Computed values

Calculations on MoCl5 adsorbed on a full inhibitor layer of methanesulfonic acid (bound by MeSO3H → CH3SO3* + ½ H2; 5.9 per nm²) on clean (110) surface of molybdenum (1.54 nm² periodic slab model) with transition-state theory on rev-vdW-DF2//r2SCAN+rVV10 (remark: not checked against measurements; each molecule is taken to wait as the bound ion; the adsorbed precursor is ionized, so this holds only at about one per cell; with estimated vibrations) yield a Arrhenius activation energy of molecular desorption (400 °C) of 1.04 eV, a log10 of the rate constant of molecular desorption in s⁻¹ (250 °C) of 6.8, a log10 of the rate constant of molecular desorption in s⁻¹ (400 °C) of 9.1 and a log10 of the rate constant of molecular desorption in s⁻¹ (550 °C) of 10.5.
With r2SCAN+rVV10, we obtain for the reaction Ti(NMe2)4 → Ti(NMe2)3* + NMe2* (dissociative adsorption) on clean tungsten (110) surface (1.13 nm² simulation cell) (remark: not checked against measurements) an adsorption energy before reaction (negative if bound) of -3.84 eV, a reaction energy (from the separated reactants to the product) of -3.52 eV and a reaction energy (from the separated reactants to the product, at the best site found) of -4.30 eV.
Calculations on the reaction Hf(OiPr)4 → C12H27HfO4* + H* (by C-H scission; Hf(OiPr)4 = tetraisopropoxohafnium) at a full inhibitor layer of aniline (bound by aniline → C6H6N* + ½ H2; 5.4 per nm²), less one molecule per cell, on bare Cu(111) (1.48 nm² cell, gas at 10 Pa) with transition-state theory on rev-vdW-DF2//r2SCAN+rVV10 (remark: not checked against measurements; with estimated vibrations) yield a Arrhenius activation energy of the reaction from the adsorbed state (250 °C) of 1.85 eV, a log10 of the rate constant of the reaction from the adsorbed state in s⁻¹ (250 °C) of -5.9, a log10 of the reverse rate constant in s⁻¹ (250 °C) of 7.9 and a log10 of the reaction probability per collision (250 °C) of -19.2.
Calculations on HF adsorbed on a clean amorphous Al2O3 surface (0.90 intact molecules per nm²) with r2SCAN+rVV10 (remark: one small patch, and a learned potential made the glass; at best metastable, as a reacted form is lower in r2SCAN+rVV10) yield a shortest bond from adsorbate F to surface Al of 2.06 Å, a shortest hydrogen bond (F-H···O, from the adsorbate's H to the acceptor) of 1.53 Å and a largest change in F-H bond length on adsorption of 0.090 Å.
Calculations on CH3C(C)CH* → CH3CC* + CH* on Si-terminated Mo5Si3(110) with optB88-vdW//rev-vdW-DF2 (remark: not checked against measurements) yield a reaction energy (each species adsorbed separately) of -0.05 eV.
With ωB97M-V without VV10//ωB97X-D3(BJ), we obtain for gaseous Cr(CO)5 (name: pentacarbonylchromium) a dipole moment of 2.33 D.
With scalar-relativistic r2SCAN, we obtain for an isolated neutral K–Pt atom pair (lowest-energy state found, separate α and β spatial orbitals) an expectation value of S² (0.7 Å apart) of 0.75, an expectation value of S² (0.8 Å apart) of 0.75, an expectation value of S² (0.9 Å apart) of 0.75, an expectation value of S² (1 Å apart) of 0.75, an expectation value of S² (1.1 Å apart) of 0.75 and an expectation value of S² (1.2 Å apart) of 0.76.
Calculations on bis(tert-butylimido)bis(dimethylamido)molybdenum adsorbed on bare Pt(111) (1.07 nm² cell) with rev-vdW-DF2//r2SCAN+rVV10 (remark: this method missed its lab check on desorption; its electronic state is in doubt) yield a molecular adsorption energy (negative if bound) of -2.96 eV.
With ωB97M-V//r2SCAN+rVV10, we obtain for ClF3 adsorbed on hydroxylated monoclinic HfO2(-111), with 2.3 terminal OH, 2.3 bridging OH and 2.3 H2O per nm² (0.76 intact molecules per nm²) (remark: not checked against measurements; partly dissociated, with a bond stretched by over 18%) an adsorption energy (negative if bound) of -1.52 eV.
With r2SCAN ΔSCF on r2SCAN+rVV10 geometries, we obtain for a C atom (in C4H8O; bonded to 2 H and 2 C; one of 2 alike) of reacted butanal (turned into C4H9O2 (with OH from the slab, on Si)) on α-cristobalite SiO2(101) with 4.9 single silanols per nm² (coverage 0.61 per nm²) (remark: not checked against measurements; other products may be lower) a core-level C 1s binding-energy shift (relative to C bonded to 2 H and 2 C in gaseous butanal, 1.52 and 1.52 Å from its heavy neighbours) of -0.74 eV, an initial-state part of the C 1s shift (relative to C bonded to 2 H and 2 C in gaseous butanal, 1.52 and 1.52 Å from its heavy neighbours) of 0.04 eV and a final-state (screening) part of the C 1s shift (relative to C bonded to 2 H and 2 C in gaseous butanal, 1.52 and 1.52 Å from its heavy neighbours) of -0.78 eV.
Calculations on an ordered monolayer of the carboxylic acid C13H10O2 (R-COOH → RCOO* + H*, R = biphenyl-4-yl, H* on a surface anion) on unmodified Cu2O (111) surface with BEEF-vdW on rev-vdW-DF2 geometries (remark: not checked against measurements; a non-stoichiometric surface may be more stable; a small difference, which magnifies errors; at one density or more, not every molecule is bonded to the surface; at one density or more, protons moved, so the layer isn't quite the equation's product; at one density or more, includes a rearrangement of the surface) yield a reaction energy per added molecule (on going from 3.23 to 4.84 per nm², negative if favourable) of -0.8 eV.
Calculations on the intrinsic stacking fault on (111) in CdSe in F-43m with HSE06 on r2SCAN geometries yield a fault energy of -1.0 mJ/m².
With r2SCAN+rVV10//rev-vdW-DF2, we obtain for *CH3C(CH3)OH → *CH3C(CH2)OH + *H over Co(0001) (remark: the same calculation in rev-vdW-DF2 missed its lab check) an activation barrier from the adsorbed reactant of 0.37 eV.
With transition-state theory on RPBE with PBEsol's prefactor, we obtain for a single Ru adatom on Rh(111) under 1.5% of biaxial compression (remark: not checked against measurements) a rate per path of hopping in the easiest direction (25 °C) of 6.5e+09 s⁻¹, a rate per path of hopping in the easiest direction (100 °C) of 2.1e+10 s⁻¹ and a rate per path of hopping in the easiest direction (250 °C) of 8.1e+10 s⁻¹.
Calculations on the gas-phase reaction [InMeCl2]2 → 2 InMeCl2 with PBE0-D3(BJ) yield a dissociation enthalpy at 298 K of 127.8 kJ/mol and a reaction entropy at 298 K and 1 bar of 167 J/(mol K).
With HSE06 on r2SCAN geometries, we obtain for an O atom (neighbours Ga at 1.84 Å (which has 4 O), Zn at 1.96 Å (4 O), In at 2.15 Å (4 O); 2.68 Å from the defect) at an O vacancy (charge +1; the missing O was bonded to 2 In and 1 Ga; nearest metals In at 1.1 Å, In at 2.4 Å, Ga at 2.9 Å, Ga at 3.3 Å and Zn at 3.7 Å) in amorphous InGaZnO4 (cooled at 270 K/ps) (remark: a learned potential made the glass; the structure isn't a minimum in HSE06; this form is never the stable one in HSE06) a net s spin on the atom (in its PAW sphere) of 0.009 electrons and a net p spin on the atom (in its PAW sphere) of 0.063 electrons.
Calculations on the reaction Si-H + HF → Si-F + H2 of one molecule with one Si-H bond in hydrogenated amorphous silicon (a-Si:H) containing 10% hydrogen (H12Si108 supercell) (at one 1.49 Å bond picked for a low transition state, with the attacked Si bonded to H at 1.49, H at 1.49, Si at 2.30 and Si at 2.30 Å, and the leaving H to Si at 1.49 Å, the 2nd of 2 such) with transition-state theory on r2SCAN+rVV10 (remark: not checked against measurements; a learned potential made the glass; other bonds change too; the highest of 2 saddles; no tunnelling or back reaction) yield a log10 of the prefactor in s⁻¹ (including the zero-point term, 25 °C) of 12.7, a log10 of the rate constant in s⁻¹ (once the molecule is beside the bond, 400 °C) of 0.9, a log10 of the prefactor in s⁻¹ (including the zero-point term, 400 °C) of 11.8, a log10 of the rate constant in s⁻¹ (once the molecule is beside the bond, 900 °C) of 5.3 and a log10 of the prefactor in s⁻¹ (including the zero-point term, 900 °C) of 11.5.
Calculations on SiH3SiH adsorbed on Ru/Si-terminated CsCl-type RuSi(110) with r2SCAN+rVV10//rev-vdW-DF2 (remark: the same calculation in rev-vdW-DF2 missed its lab check; a bond is so stretched that an adsorbate may be little more than its pieces) yield a formation energy (against SiH4(g) and H2(g)) of -2.11 eV.
Calculations on Ca3Ni4Ga4 in I-43m (r2SCAN-relaxed structure) with DFT-PBEsol yield a mean Fermi velocity of 3.81 ×10⁵ m/s.
With DFT (LDA), we obtain for wurtzite GaN alloyed with Ca and Si at 16.7% and 16.7% of the cation sites, respectively ((0001) film, -2% biaxial strain, one Ga32Ca8Si8N48 SQS) (remark: not checked against measurements) a static permittivity perpendicular to c (at fixed strain) of 10.36 and a static permittivity along c (at fixed strain) of 11.90.
Calculations on the solute C3H7NO2S in liquid H2O (singlet, protonated at amine N and thiol S; ligand, in any protonation state: L-cysteinate) with ωB97M-V/SMD//B3LYP-D4 with no outer waters yield a HOMO energy of -9.491 eV, a LUMO energy (may be a diffuse state) of 0.813 eV, a continuum solvation energy of -167.0 kJ/mol and a dipole moment of 14.12 D.
Calculations on an O atom (bonded to 1 In and 3 Zn; 3.92 Å from the defect) at an O vacancy holding two H (charge +2; as one H on metal and a hydroxyl; the missing O was bonded to 1 Ga and 2 Zn; nearest metals Ga at 1.8 Å, Zn at 1.9 Å, Zn at 2.9 Å, Ga at 3.3 Å and Zn at 3.4 Å) in amorphous oxide with a metal composition of In:Ga:Zn = 1:1:4 with DFT-r2SCAN (remark: such values missed their lab check; a learned potential made the glass) yield a quadrupole coupling C_Q of ¹⁷O of -2.96 MHz and a field-gradient asymmetry η of 0.33.
Calculations on the adsorbed product of the step Si-H* + SiMe3(NMe2) → Si-SiMe3* + HNMe2 on (110) face of silicon whose topmost atoms each carry a single hydrogen atom (adsorption density 0.80 nm⁻²) with r2SCAN on r2SCAN+rVV10 geometries (remark: the product may have lower forms) yield a shift of the vacuum level by the adsorbate (relative to the adsorbate-free surface) of -0.30 eV.
Calculations on gaseous HfOF2 (name: difluorooxohafnium) with B2GP-PLYP-D3(BJ)//ωB97X-D3(BJ) (remark: not checked against measurements) yield a vertical ionization energy of 11.22 eV, an adiabatic ionization energy of 10.38 eV, a vertical electron affinity of 1.85 eV, an adiabatic electron affinity of 1.94 eV and an anion vertical detachment energy of 2.03 eV.
Calculations on the [WO2(C3H3O4)(OH)(H2O)] species in an aqueous medium (distorted octahedral, singlet, ligand bound by 2 carboxyl O, protonated at carboxyl O; ligand, in any protonation state: malonate) with B3LYP-D4/C-PCM with no outer waters yield a highest harmonic wavenumber of 3815 cm-1.
Calculations on the gas-phase dissociative electron attachment e⁻ + nHexNH2 → CH3CH2CH2CH2CH2CH2⁻ + NH2 (parent molecule: hexylamine) with B2GP-PLYP-D3(BJ)//ωB97X-D3(BJ) (remark: not checked against measurements) yield a thermochemical threshold energy at 0 K of 3.57 eV.
With r2SCAN+rVV10, we obtain for ZrO2 (polar orthorhombic Pca2₁) doped with Er on 6.25% of the cation sublattice and charge-balanced by vacancies on 1.56% of O sites ((001) film, +2% biaxial strain, one Zr30Er2O63 SQS) an effective coordination number of Er of 6.3, a mean bond length of Er of 2.268 Å, an effective coordination number of Zr of 6.5, a mean bond length of Zr of 2.154 Å, an effective coordination number of O of 3.3 and a mean bond length of O of 2.158 Å.
With DFT-PBEsol, we obtain for the Σ3 (111)[1-10] symmetric tilt grain boundary in CsCl-type NiAl (elongated normal to the grain boundary at 0 K with transverse dimensions constrained, 32-site bicrystal of least width 4.0 Å, boundaries separated by 14 Å, 450 eV plane-wave cutoff, strain based on the clean bicrystal's length, positive values tensile) (remark: not fully relaxed) a normal stress (at 20.25% strain) of 17.0 GPa and a normal stress (at 21% strain) of 16.0 GPa.
Calculations on the unimolecular decomposition IrF5⁻ → F⁻ + IrF4 in vacuum with ωB97M-V//ωB97X-D3(BJ) (remark: not checked against measurements; includes a large, rough spin-orbit shift) yield a dissociation energy at 0 K of 3.62 eV.
Calculations on an N atom (bonded to 2 C and Si, and to Ir of the surface) of intact adsorbed SiMe3(NMe2) on pristine iridium (111) substrate (adsorption density 0.98 nm⁻²) with PBEsol ΔSCF on r2SCAN+rVV10 geometries (remark: its lab check passed, but had no case like this) yield a core-level N 1s binding energy (from the Fermi level, calibrated to one measured line) of 399.21 eV.
Calculations on layered hexagonal GaN doped with 50 cat% Sc, held flat (in-plane lattice fixed to that of wurtzite (0001) at +2% biaxial strain, one Ga24Sc24N48 special quasirandom structure) with DFT-r2SCAN (remark: the same calculation in HSE06 missed its lab check) yield a calculated band gap (counting any defect levels) of 1.74 eV.
With ωB97M-V//ωB97X-D3(BJ), we obtain for gaseous GeMe2(NH2)2 (name: diaminodimethylgermane) a N 2p share of the orbital emptied by vertical ionization of 98 % and a root-mean-square radius of the orbital emptied by vertical ionization of 1.9 Å.